DFT results

compound, system, method, remark, result
a-Ta2O5 (4.7 OH/nm²), "bis(ethylcyclopentadienyl)ruthenium adsorbed on a full inhibitor layer of ethanol (bound by EtOH + OH* → C2H5O* + H2O; 4.7 per nm²), less one molecule per cell,, lateral cell area: 1.27 nm²", transition-state theory on r2SCAN+rVV10, not checked against measurements; one patch of a glass that a learned potential made; the slab has a lower form; with estimated vibrations, kB T² d ln k_des/dT for molecular desorption at 250 °C 0.74 eV; log10 of the desorption prefactor of the molecularly adsorbed species in s⁻¹ at 250 °C 18.2; log10(k_des/s⁻¹) for molecular desorption at 150 °C 9.4; log10(k_des/s⁻¹) for molecular desorption at 250 °C 11.1; log10(k_des/s⁻¹) for molecular desorption at 350 °C 12.2
"OH/NH-covered β-Si3N4(0001), with 6.0 OH nm⁻² and 6.0 NH nm⁻²", "(1,3-cyclohexadiene)(p-cymene)ruthenium adsorbed, lateral cell area: 1.50 nm²", transition-state theory on optB88-vdW//r2SCAN+rVV10, not checked against measurements; the slab has a lower form, kB T² d ln k_des/dT for molecular desorption at 250 °C 0.91 eV; log10(k_des/s⁻¹) for molecular desorption at 150 °C 7.7; log10(k_des/s⁻¹) for molecular desorption at 250 °C 9.8; log10(k_des/s⁻¹) for molecular desorption at 350 °C 11.2; log10(k_des/s⁻¹) for molecular desorption at 450 °C 12.2